DFT results

Within r2SCAN+rVV10, an interstitial K atom in ordered Mg0.5Zn0.5Se [#115] (an ordered alloy) is found to have a Bader charge of the K atom in charge state +1 of 0.66 e and a Bader charge of the K atom in charge state 0 of 0.77 e.

An interstitial K atom in zinc-blende CdS was studied in r²SCAN, where its Bader charge of the K atom in charge state +1 equals 0.72 e.

Within r²SCAN, K substituting for Be in wurtzite BeO is found to have a Bader charge of the K atom in charge state -1 of 0.73 e.